Relaxed structures from a DFT study of these cases:
- a 2-atom Mg cluster on α-cristobalite SiO2(101) with 2.4 OSiMe3 and 2.4 OH per nm²
- a single Mg adatom on α-cristobalite SiO2(101) with 2.4 OSiMe3 and 2.4 OH per nm²
- a 3-atom Mg cluster on α-cristobalite SiO2(101) with 2.4 OSiMe3 and 2.4 OH per nm²
- a 4-atom Mg cluster on α-cristobalite SiO2(101) with 2.4 OSiMe3 and 2.4 OH per nm²
- a 5-atom Mg cluster on α-cristobalite SiO2(101) with 2.4 OSiMe3 and 2.4 OH per nm²
- a 6-atom Mg cluster on α-cristobalite SiO2(101) with 2.4 OSiMe3 and 2.4 OH per nm²

They can include metastable forms and reference structures, such as a clean host or a free molecule. Learned potentials proposed many of the starting structures, and made any amorphous part.

A slab (C12H48Mg5O64Si36), relaxed in PBEsol with the first 40 atoms held:
165
Lattice="12.8567 0 0 -2.0524 12.6918 0 0 0 30.6" pbc="T T F"
H 7.08 2.814 2
H 3.353 5.987 2
H -0.375 9.16 2
H 8.755 12.333 2
H 1.73 0.184 2.474
H 10.859 3.357 2.474
H 7.132 6.53 2.474
H 3.405 9.703 2.474
O 5.86 1.102 3.332
O 2.133 4.275 3.332
O 11.262 7.448 3.332
O 7.535 10.621 3.332
Si 6.589 2.542 3.355
Si 2.862 5.715 3.355
Si -0.866 8.888 3.355
Si 8.264 12.061 3.355
Si 2.254 0.294 3.843
O 9.266 0.518 3.774
Si 11.383 3.467 3.843
O 5.539 3.691 3.774
Si 7.656 6.64 3.843
O 1.812 6.864 3.774
Si 3.929 9.813 3.843
O 10.942 10.037 3.774
O 0 2.816 3.898
O 9.129 5.989 3.898
O 5.402 9.162 3.898
O 1.675 12.335 3.898
Si 5.232 0.017 4.345
O 2.383 1.84 4.29
Si 1.505 3.19 4.345
O 11.512 5.013 4.29
Si 10.634 6.363 4.345
O 7.785 8.186 4.29
Si 6.907 9.536 4.345
O 4.058 11.358 4.29
O 7.806 2.577 4.414
O 4.078 5.75 4.414
O 0.351 8.923 4.414
O 9.48 12.096 4.414
Si 9.105 1.72 4.85
Si 1.65 8.069 4.849
O 10.417 2.671 4.883
Si 5.379 4.89 4.861
O 6.688 5.845 4.882
O 2.964 9.016 4.882
Si 10.78 11.234 4.866
O -0.768 12.192 4.881
O 5.3 0.631 5.849
O 10.686 6.986 5.845
O 1.509 3.797 5.864
O 6.953 10.147 5.857
O 8.868 1.128 6.336
O 1.407 7.495 6.34
O 5.174 4.299 6.358
O 10.582 10.646 6.366
O 2.149 11.391 7.244
Si 4.87 0.174 7.343
O 0.498 1.876 7.34
O 9.643 5.048 7.271
Si 10.279 6.538 7.348
O 5.922 8.203 7.281
Si 1.132 3.366 7.387
Si 6.544 9.697 7.362
O 3.645 6.946 7.625
O 11.093 0.57 7.659
O 7.38 3.778 7.746
Si 9.592 1.157 7.784
Si 5.861 4.329 7.83
Si 2.146 7.531 7.78
O -0.095 10.105 7.792
O 3.753 1.199 7.917
O 9.156 7.548 7.935
Si -1.611 10.672 7.852
O 5.418 10.7 7.966
O 0.033 4.362 8.055
Si 12.539 0.88 8.333
O 2.443 3.433 8.337
Si 8.873 4.065 8.314
O 11.567 6.604 8.327
Si 5.096 7.234 8.291
Si 1.403 10.429 8.325
O 6.133 0.214 8.357
O 9.68 2.66 8.397
O 5.896 5.833 8.449
O 2.221 9.027 8.415
O 7.809 9.758 8.37
O -1.553 12.179 8.46
O 8.744 0.227 8.794
O 5.023 3.372 8.832
O 1.324 6.581 8.79
Si 3.654 2.501 8.882
Si -0.054 5.738 8.924
Si 9.031 8.839 8.917
O 10.384 9.732 8.85
Si 5.338 12.03 8.899
O 12.407 1.479 9.843
O 8.886 4.655 9.829
O 4.971 7.858 9.789
O 1.437 11.078 9.819
H 12 2.358 9.927
H 4.612 8.759 9.867
H 1.111 11.99 9.913
H 8.507 5.536 9.982
O 3.386 1.975 10.383
O 8.77 8.32 10.414
O 5.161 11.608 10.447
O -0.259 5.445 10.502
H 0.264 8.589 10.509
H 11.405 8.309 10.901
H 7.677 2.07 10.995
H 5.963 1.61 11.155
C -0.426 8.219 11.285
H 2.492 6.703 11.361
H 9.898 0.11 11.495
H 0.975 3.681 11.533
C 6.954 1.529 11.628
H 4.087 4.753 11.667
H 6.421 9.786 11.661
Si 0.046 6.492 11.793
H 7.343 5.884 11.934
Si 5.422 12.45 11.88
H 0.707 1.981 11.986
Si 3.12 2.47 11.958
H 5.826 8.14 11.953
Si 8.293 8.176 12.005
H 9.112 5.789 12.135
H -0.322 8.905 12.147
C 1.324 2.871 12.193
H 5.306 3.59 12.244
C 1.854 6.5 12.236
C 6.589 8.873 12.25
C 4.253 3.898 12.34
C 7.231 12.437 12.333
C 8.214 6.358 12.416
H 6.919 2.05 12.601
H 7.599 11.443 12.626
H 2.977 0.103 12.73
H 2.178 5.557 12.698
H 9.702 10.098 12.734
H 3.349 11.444 12.805
H 2.029 7.308 12.97
H 4.595 0.779 13.092
C 3.52 1.01 13.052
H 10.846 5.921 13.109
H 10.49 8.557 13.138
C 9.519 9.071 13.089
H 9.447 0.427 13.185
H 1.147 3.18 13.239
C 4.383 11.581 13.162
C -0.922 5.859 13.252
H 6.445 9.116 13.315
H 4.094 4.247 13.375
H 4.792 10.583 13.384
H -0.664 4.809 13.459
H 8.074 6.239 13.504
H 3.182 1.25 14.085
H -0.665 6.452 14.147
H 9.122 9.139 14.116
H 4.351 12.155 14.106
Mg 0.642 10.132 14.785
Mg -1.268 12.686 15.326
Mg 5.54 2.423 15.833
Mg 2.4 2.795 16.44
Mg 1.697 12.564 16.568

A slab (C12H48Mg5O64Si36), relaxed in rev-vdW-DF2 with the first 40 atoms held:
165
Lattice="12.8567 0 0 -2.0524 12.6918 0 0 0 30.6" pbc="T T F"
H 7.08 2.814 2
H 3.353 5.987 2
H -0.375 9.16 2
H 8.755 12.333 2
H 1.73 0.184 2.474
H 10.859 3.357 2.474
H 7.132 6.53 2.474
H 3.405 9.703 2.474
O 5.86 1.102 3.332
O 2.133 4.275 3.332
O 11.262 7.448 3.332
O 7.535 10.621 3.332
Si 6.589 2.542 3.355
Si 2.862 5.715 3.355
Si -0.866 8.888 3.355
Si 8.264 12.061 3.355
Si 2.254 0.294 3.843
O 9.266 0.518 3.774
Si 11.383 3.467 3.843
O 5.539 3.691 3.774
Si 7.656 6.64 3.843
O 1.812 6.864 3.774
Si 3.929 9.813 3.843
O 10.942 10.037 3.774
O 0 2.816 3.898
O 9.129 5.989 3.898
O 5.402 9.162 3.898
O 1.675 12.335 3.898
Si 5.232 0.017 4.345
O 2.383 1.84 4.29
Si 1.505 3.19 4.345
O 11.512 5.013 4.29
Si 10.634 6.363 4.345
O 7.785 8.186 4.29
Si 6.907 9.536 4.345
O 4.058 11.358 4.29
O 7.806 2.577 4.414
O 4.078 5.75 4.414
O 0.351 8.923 4.414
O 9.48 12.096 4.414
Si 9.104 1.718 4.854
O 10.418 2.671 4.893
Si 5.378 4.888 4.866
O 6.689 5.846 4.893
Si 1.649 8.066 4.856
O 2.966 9.015 4.892
Si 10.779 11.23 4.875
O -0.766 12.191 4.892
O 5.297 0.636 5.848
O 10.681 7.007 5.84
O 1.507 3.81 5.863
O 6.942 10.157 5.859
O 8.862 1.107 6.334
O 1.405 7.476 6.346
O 5.171 4.28 6.359
O 10.58 10.626 6.373
O 9.59 5.077 7.246
Si 4.822 0.2 7.337
O 0.459 1.894 7.333
Si 10.231 6.571 7.337
O 5.857 8.231 7.28
O 2.094 11.413 7.255
Si 1.091 3.391 7.381
Si 6.489 9.727 7.361
O 11.083 0.523 7.68
O 3.625 6.89 7.671
Si 9.59 1.148 7.782
O 7.372 3.727 7.772
Si 5.862 4.315 7.834
Si 2.133 7.515 7.795
O -0.115 10.055 7.84
O 3.696 1.249 7.855
O 9.101 7.595 7.895
Si -1.624 10.658 7.869
O 5.36 10.748 7.938
O -0.025 4.399 8.013
Si 12.535 0.87 8.333
Si 8.878 4.057 8.3
O 11.503 6.637 8.343
Si 5.09 7.218 8.299
Si 1.393 10.416 8.342
O 6.068 0.257 8.378
O 9.722 2.668 8.357
O 2.385 3.47 8.364
O 5.937 5.835 8.422
O 2.245 9.028 8.401
O 7.735 9.787 8.4
O -1.525 12.182 8.445
O 8.701 0.262 8.799
O 4.984 3.393 8.839
O 1.27 6.605 8.811
Si 3.609 2.522 8.864
Si -0.112 5.755 8.917
Si 8.969 8.86 8.919
O 10.324 9.761 8.873
Si 5.286 12.069 8.894
O 12.407 1.466 9.849
O 8.917 4.648 9.82
O 4.989 7.82 9.813
O 1.444 11.053 9.848
H 4.562 8.686 9.928
H 11.968 2.327 9.956
H 8.478 5.498 9.993
H 1.087 11.949 9.976
O 3.354 1.954 10.357
O 8.701 8.296 10.404
O -0.324 5.431 10.49
H 0.11 8.567 10.514
O 5.123 11.656 10.45
H 7.752 2.142 10.861
H 11.252 8.27 10.879
H 6.034 1.721 11.023
H 3.95 4.887 11.333
C -0.587 8.199 11.283
H 9.926 0.17 11.371
H 0.918 3.644 11.433
C 7.016 1.645 11.51
H 2.355 6.744 11.47
H 6.325 9.793 11.48
H 7.02 5.929 11.675
Si -0.102 6.473 11.805
Si 5.449 12.56 11.839
Si 3.136 2.59 11.895
H 5.275 3.84 11.887
Si 8.131 8.129 11.969
H 0.752 1.988 12.056
C 4.221 4.105 12.058
H 5.665 8.289 12.144
H -0.509 8.893 12.136
C 1.323 2.924 12.157
H 8.713 5.664 12.178
C 6.499 8.999 12.215
C 7.281 12.525 12.236
C 7.837 6.312 12.307
C 1.693 6.543 12.325
H 6.98 2.216 12.452
H 7.644 11.533 12.534
H 3.2 0.287 12.819
H 2.034 5.627 12.822
H 9.661 9.884 12.848
H 3.381 11.641 12.847
H 10.654 5.73 12.934
H 1.816 7.374 13.039
H 9.54 0.528 13.067
C 3.647 1.256 13.098
H 4.141 4.543 13.066
C 9.389 8.86 13.144
H 4.733 1.13 13.162
H 1.154 3.322 13.171
C 11.719 5.771 13.194
H 10.312 8.271 13.205
H 6.482 9.448 13.218
C 4.418 11.774 13.189
H 12.046 4.748 13.432
H 7.499 6.205 13.351
H 4.806 10.784 13.459
H 3.273 1.517 14.105
H -1.031 6.379 14.106
H 4.404 12.394 14.1
H 8.954 8.91 14.155
Mg 0.712 10.299 14.9
Mg 0.602 0.153 15.323
Mg 5.533 2.77 16.059
Mg 2.234 3.184 16.425
Mg 3.579 0.194 16.775

A slab (C12H48Mg5O64Si36), relaxed in PBEsol with the first 40 atoms held:
165
Lattice="12.8567 0 0 -2.0524 12.6918 0 0 0 30.6" pbc="T T F"
H 7.08 2.814 2
H 3.353 5.987 2
H -0.375 9.16 2
H 8.755 12.333 2
H 1.73 0.184 2.474
H 10.859 3.357 2.474
H 7.132 6.53 2.474
H 3.405 9.703 2.474
O 5.86 1.102 3.332
O 2.133 4.275 3.332
O 11.262 7.448 3.332
O 7.535 10.621 3.332
Si 6.589 2.542 3.355
Si 2.862 5.715 3.355
Si -0.866 8.888 3.355
Si 8.264 12.061 3.355
Si 2.254 0.294 3.843
O 9.266 0.518 3.774
Si 11.383 3.467 3.843
O 5.539 3.691 3.774
Si 7.656 6.64 3.843
O 1.812 6.864 3.774
Si 3.929 9.813 3.843
O 10.942 10.037 3.774
O 0 2.816 3.898
O 9.129 5.989 3.898
O 5.402 9.162 3.898
O 1.675 12.335 3.898
Si 5.232 0.017 4.345
O 2.383 1.84 4.29
Si 1.505 3.19 4.345
O 11.512 5.013 4.29
Si 10.634 6.363 4.345
O 7.785 8.186 4.29
Si 6.907 9.536 4.345
O 4.058 11.358 4.29
O 7.806 2.577 4.414
O 4.078 5.75 4.414
O 0.351 8.923 4.414
O 9.48 12.096 4.414
Si 9.106 1.722 4.845
O 10.417 2.672 4.883
Si 5.378 4.889 4.857
O 6.686 5.846 4.883
Si 1.653 8.066 4.852
O 2.96 9.022 4.884
Si 10.78 11.236 4.865
O -0.766 12.19 4.882
O 5.296 0.65 5.84
O 10.685 6.998 5.842
O 1.541 3.801 5.856
O 6.901 10.13 5.87
O 8.873 1.122 6.327
O 5.167 4.272 6.34
O 1.45 7.48 6.349
O 10.58 10.657 6.369
O 9.55 5.099 7.219
O 2.125 11.435 7.238
Si 4.848 0.226 7.333
O 0.486 1.895 7.314
Si 10.228 6.568 7.34
Si 1.126 3.383 7.37
O 5.826 8.269 7.379
Si 6.493 9.745 7.4
O 11.094 0.569 7.663
O 7.366 3.708 7.741
Si 9.607 1.196 7.767
Si 5.864 4.313 7.806
O 3.625 6.918 7.787
Si 2.128 7.519 7.82
O -0.12 10.135 7.825
O 3.716 1.24 7.887
O 9.128 7.611 7.907
Si -1.644 10.702 7.865
O 0.016 4.405 7.963
O 5.414 10.795 8.017
Si 12.536 0.913 8.328
O 9.74 2.717 8.317
Si 8.855 4.077 8.275
O 11.494 6.59 8.348
Si 1.393 10.439 8.278
O 6.093 0.278 8.36
O 2.405 3.451 8.365
O 5.971 5.833 8.361
Si 5.11 7.211 8.384
O 2.208 9.049 8.395
O 7.783 9.806 8.376
O -1.554 12.21 8.46
O 8.724 0.332 8.8
O 4.993 3.403 8.823
O 1.235 6.634 8.825
Si 3.63 2.522 8.888
Si -0.109 5.724 8.909
Si 8.997 8.876 8.922
O 10.356 9.769 8.864
Si 5.32 12.14 8.927
O 12.415 1.529 9.827
O 8.883 4.664 9.79
O 1.497 11.074 9.819
H 12.098 2.444 9.918
O 5.121 7.679 9.935
H 8.288 5.4 10.015
H 1.148 11.979 9.961
H 4.475 8.344 10.281
O 3.391 1.961 10.381
O -0.309 5.283 10.446
O 8.739 8.365 10.419
O 5.125 11.857 10.512
H -0.005 8.309 10.694
H 7.955 2.344 10.758
H 11.102 8.08 10.959
H 6.257 1.98 11.149
H 10.137 0.517 11.153
H 3.646 4.965 11.23
H 6.672 6.163 11.246
H 6.359 9.872 11.291
Mg 2.713 10.04 11.332
C -0.762 7.947 11.412
C 7.294 1.878 11.504
H 0.839 3.422 11.58
H 5.117 4.095 11.73
Si 7.764 0.098 11.81
Si 3.168 2.608 11.924
Si -0.358 6.189 11.872
Si 8.035 8.117 11.917
H 7.91 11.605 11.907
C 7.567 12.65 11.947
C 4.051 4.248 11.961
H 8.221 5.593 11.992
C 7.43 6.357 12.024
H 0.878 1.714 12.089
H 2.07 6.691 12.1
C 1.341 2.702 12.245
C 6.591 9.263 12.177
H -0.7 8.599 12.303
H 7.395 2.463 12.434
H 10.268 5.257 12.445
H 5.679 8.693 12.425
C 1.293 6.22 12.725
H 9.942 0.375 12.917
C 11.247 5.325 12.943
H 3.567 0.41 13.043
H 3.986 4.716 12.956
H 1.643 5.228 13.042
H 6.912 6.236 12.991
H 6.806 9.945 13.016
C 3.937 1.446 13.15
H 5.034 1.439 13.073
H 9.722 9.481 13.131
H 11.589 4.298 13.154
C 9.296 8.469 13.24
H 1.152 3.003 13.289
H 10.13 7.754 13.255
H 3.799 12.184 13.312
C 4.899 12.147 13.358
H 1.182 6.846 13.631
H 5.184 11.107 13.577
H 11.116 5.839 13.909
H 7.261 0.079 14.214
H 3.676 1.765 14.173
H 8.8 8.428 14.224
Mg 1.534 9.989 14.168
Mg -1.051 11.437 14.919
Mg -0.366 8.851 16.283
Mg 1.21 11.341 16.901

A slab (C12H48Mg5O64Si36), relaxed in rev-vdW-DF2 with the first 40 atoms held:
165
Lattice="12.8567 0 0 -2.0524 12.6918 0 0 0 30.6" pbc="T T F"
H 7.08 2.814 2
H 3.353 5.987 2
H -0.375 9.16 2
H 8.755 12.333 2
H 1.73 0.184 2.474
H 10.859 3.357 2.474
H 7.132 6.53 2.474
H 3.405 9.703 2.474
O 5.86 1.102 3.332
O 2.133 4.275 3.332
O 11.262 7.448 3.332
O 7.535 10.621 3.332
Si 6.589 2.542 3.355
Si 2.862 5.715 3.355
Si -0.866 8.888 3.355
Si 8.264 12.061 3.355
Si 2.254 0.294 3.843
O 9.266 0.518 3.774
Si 11.383 3.467 3.843
O 5.539 3.691 3.774
Si 7.656 6.64 3.843
O 1.812 6.864 3.774
Si 3.929 9.813 3.843
O 10.942 10.037 3.774
O 0 2.816 3.898
O 9.129 5.989 3.898
O 5.402 9.162 3.898
O 1.675 12.335 3.898
Si 5.232 0.017 4.345
O 2.383 1.84 4.29
Si 1.505 3.19 4.345
O 11.512 5.013 4.29
Si 10.634 6.363 4.345
O 7.785 8.186 4.29
Si 6.907 9.536 4.345
O 4.058 11.358 4.29
O 7.806 2.577 4.414
O 4.078 5.75 4.414
O 0.351 8.923 4.414
O 9.48 12.096 4.414
Si 9.105 1.72 4.849
O 10.419 2.672 4.892
Si 5.377 4.887 4.863
O 6.688 5.846 4.892
Si 1.649 8.062 4.859
O 2.961 9.02 4.894
Si 10.777 11.231 4.873
O -0.764 12.187 4.893
O 5.285 0.651 5.843
O 10.692 7.012 5.84
O 1.552 3.811 5.855
O 6.899 10.147 5.869
O 8.867 1.109 6.327
O 5.167 4.26 6.346
O 1.428 7.454 6.348
O 10.562 10.634 6.372
O 9.55 5.09 7.187
O 2.09 11.435 7.248
Si 4.819 0.228 7.336
O 0.487 1.886 7.295
Si 10.215 6.57 7.331
O 5.798 8.262 7.332
Si 1.115 3.385 7.363
Si 6.458 9.746 7.389
O 11.1 0.539 7.662
Si 9.611 1.172 7.766
O 7.371 3.693 7.763
Si 5.868 4.306 7.814
O 3.61 6.869 7.777
Si 2.116 7.492 7.819
O -0.137 10.07 7.818
O 3.685 1.254 7.877
O -0.015 4.407 7.928
O 9.096 7.606 7.887
Si -1.654 10.669 7.87
O 5.363 10.787 8.007
Si 12.551 0.891 8.315
O 9.754 2.7 8.316
Si 8.875 4.068 8.263
Si 1.374 10.41 8.279
O 6.067 0.29 8.366
O 2.377 3.467 8.386
O 5.98 5.836 8.361
O 11.466 6.592 8.367
Si 5.096 7.206 8.357
O 2.221 9.031 8.376
O 7.734 9.796 8.391
O -1.529 12.189 8.448
O 8.714 0.307 8.789
O 4.981 3.404 8.829
O 1.215 6.621 8.838
Si 3.611 2.529 8.893
Si -0.133 5.708 8.904
Si 8.956 8.862 8.922
O 10.318 9.761 8.878
Si 5.292 12.136 8.923
O 12.436 1.519 9.815
O 8.933 4.689 9.77
O 1.441 11.036 9.827
H 12.076 2.417 9.912
O 5.099 7.724 9.896
H 8.357 5.444 9.978
H 1.046 11.92 9.978
H 4.407 8.337 10.241
O 3.383 1.972 10.395
O -0.322 5.227 10.435
O 8.687 8.312 10.41
O 5.111 11.876 10.514
H 7.924 2.364 10.61
H -0.147 8.227 10.743
H 10.961 7.957 10.92
H 3.31 5.063 10.996
H 6.237 2.021 11.053
H 6.607 6.096 11.117
H 10.129 0.716 11.156
H 6.251 9.806 11.2
C 7.28 1.939 11.392
H 4.897 4.392 11.443
C -0.929 7.846 11.423
Mg 2.537 9.961 11.476
H 0.73 3.299 11.589
C 3.84 4.452 11.745
H 7.951 11.72 11.685
Si 7.766 0.168 11.769
C 9.636 0.047 11.875
Si 3.135 2.725 11.891
Si -0.516 6.082 11.882
Si 7.927 8.072 11.889
C 7.267 6.321 11.969
H 0.945 1.615 12.117
H 8.047 5.552 12.056
C 6.546 9.302 12.129
H 10.12 5.017 12.218
C 1.308 2.646 12.256
H 7.401 2.574 12.286
H 1.874 6.645 12.323
H -0.928 8.495 12.313
H 5.649 8.805 12.53
H 3.796 4.989 12.704
C 11.041 5.113 12.81
H 9.972 0.337 12.885
C 1.059 6.162 12.882
H 6.639 6.241 12.872
H 6.858 10.067 12.852
H 11.423 4.095 12.995
H 5.134 1.844 13.111
H 3.76 0.703 13.202
C 4.044 1.768 13.207
H 1.406 5.185 13.241
H 9.628 9.338 13.194
H 1.104 2.937 13.298
H 9.943 7.593 13.328
C 9.151 8.348 13.272
H 3.821 12.289 13.302
C 4.919 12.279 13.358
H 5.229 11.263 13.635
H 10.795 5.557 13.786
H 0.855 6.791 13.766
H 7.263 0.264 14.178
H 3.763 2.165 14.197
H 8.598 8.328 14.226
Mg 1.033 10.356 14.181
Mg -1.627 11.909 14.567
Mg -1.014 9.455 16.326
Mg 0.566 12.079 16.725

A slab (C12H48Mg6O64Si36), relaxed in r2SCAN+rVV10 with the first 40 atoms held:
166
Lattice="12.8567 0 0 -2.0524 12.6918 0 0 0 30.6" pbc="T T F"
H 7.08 2.814 2
H 3.353 5.987 2
H -0.375 9.16 2
H 8.755 12.333 2
H 1.73 0.184 2.474
H 10.859 3.357 2.474
H 7.132 6.53 2.474
H 3.405 9.703 2.474
O 5.86 1.102 3.332
O 2.133 4.275 3.332
O 11.262 7.448 3.332
O 7.535 10.621 3.332
Si 6.589 2.542 3.355
Si 2.862 5.715 3.355
Si -0.866 8.888 3.355
Si 8.264 12.061 3.355
Si 2.254 0.294 3.843
O 9.266 0.518 3.774
Si 11.383 3.467 3.843
O 5.539 3.691 3.774
Si 7.656 6.64 3.843
O 1.812 6.864 3.774
Si 3.929 9.813 3.843
O 10.942 10.037 3.774
O 0 2.816 3.898
O 9.129 5.989 3.898
O 5.402 9.162 3.898
O 1.675 12.335 3.898
Si 5.232 0.017 4.345
O 2.383 1.84 4.29
Si 1.505 3.19 4.345
O 11.512 5.013 4.29
Si 10.634 6.363 4.345
O 7.785 8.186 4.29
Si 6.907 9.536 4.345
O 4.058 11.358 4.29
O 7.806 2.577 4.414
O 4.078 5.75 4.414
O 0.351 8.923 4.414
O 9.48 12.096 4.414
Si 9.103 1.722 4.837
Si 5.376 4.892 4.847
Si 1.648 8.069 4.84
O 10.411 2.671 4.868
O 6.682 5.845 4.867
O 2.957 9.016 4.867
Si 10.778 11.235 4.855
O -0.774 12.191 4.867
O 5.28 0.637 5.836
O 10.679 7 5.828
O 6.939 10.155 5.844
O 1.517 3.8 5.852
O 8.884 1.123 6.314
O 5.178 4.296 6.334
O 1.43 7.486 6.325
O 10.588 10.64 6.346
O 9.633 5.064 7.233
O 2.133 11.407 7.244
Si 4.848 0.189 7.324
O 0.503 1.888 7.322
Si 10.264 6.551 7.32
O 5.897 8.222 7.261
Si 6.519 9.711 7.339
Si 1.134 3.374 7.366
O 11.104 0.58 7.652
O 7.385 3.772 7.712
O 3.645 6.939 7.657
Si 9.604 1.159 7.755
Si 5.872 4.324 7.794
Si 2.148 7.525 7.769
O -0.102 10.098 7.783
Si -1.612 10.668 7.828
O 3.741 1.214 7.894
O 9.147 7.563 7.899
O 5.403 10.716 7.94
O 0.033 4.375 8.006
O 6.127 0.237 8.307
Si 12.556 0.88 8.303
O 9.687 2.667 8.341
O 2.436 3.44 8.321
Si 8.879 4.063 8.261
O 11.553 6.608 8.285
Si 5.113 7.226 8.268
O 7.787 9.765 8.333
Si 1.397 10.421 8.303
O 5.921 5.832 8.389
O 2.218 9.028 8.373
O -1.546 12.178 8.41
O 8.739 0.23 8.742
O 5.021 3.379 8.781
O 1.301 6.589 8.762
O 10.358 9.743 8.811
Si 5.324 12.058 8.846
Si 3.655 2.516 8.851
Si -0.071 5.742 8.872
Si 9.009 8.854 8.87
O 12.445 1.469 9.811
O 8.895 4.666 9.767
O 5.047 7.832 9.773
O 1.432 11.051 9.799
H 12.072 2.348 9.934
H 8.431 5.491 9.936
H 4.657 8.703 9.898
H 1.064 11.93 9.937
O 3.411 2.015 10.357
O -0.298 5.433 10.435
O 8.726 8.336 10.358
H 0.041 8.521 10.393
O 5.138 11.678 10.397
H 7.719 2.126 10.681
H 11.209 8.236 10.817
H 6.016 1.744 10.949
H 3.936 4.989 11.163
C -0.626 8.177 11.188
H 9.902 0.182 11.26
C 7.014 1.674 11.385
H 0.976 3.684 11.388
H 6.406 9.876 11.39
H 6.953 6.026 11.546
H 2.307 6.84 11.469
H 5.295 4 11.699
Si -0.127 6.471 11.738
Si 5.439 12.603 11.757
Si 3.214 2.706 11.863
C 4.253 4.253 11.906
Si 8.136 8.158 11.893
H 0.87 2.041 12.021
H -0.524 8.893 12.009
C 1.399 2.992 12.118
H 8.613 5.685 12.082
H 5.698 8.437 12.119
C 6.558 9.107 12.147
C 7.267 12.588 12.14
C 7.765 6.36 12.2
H 7.034 2.283 12.293
C 1.644 6.571 12.295
H 7.633 11.622 12.492
H 2.005 5.642 12.735
H 10.62 5.71 12.8
H 9.74 9.813 12.793
H 3.373 11.768 12.791
H 9.526 0.64 12.92
H 4.214 4.737 12.885
H 3.353 0.503 12.966
C 3.794 1.489 13.14
H 1.2 3.383 13.119
C 11.67 5.762 13.091
H 1.731 7.355 13.054
H 10.306 8.173 13.138
C 9.422 8.805 13.079
H 6.574 9.593 13.127
C 4.415 11.845 13.11
H 4.877 1.38 13.157
H 7.4 6.251 13.226
H 11.998 4.744 13.318
H 4.764 10.839 13.345
H 11.741 6.347 14.012
H 4.445 12.435 14.029
H 3.474 1.814 14.134
H 8.979 8.862 14.081
Mg 10.468 12.647 14.535
Mg -0.107 10.472 14.682
Mg 10.516 2.128 15.509
Mg 7.574 11.865 15.967
Mg 10.261 10.038 16.553
Mg 7.374 8.806 16.694
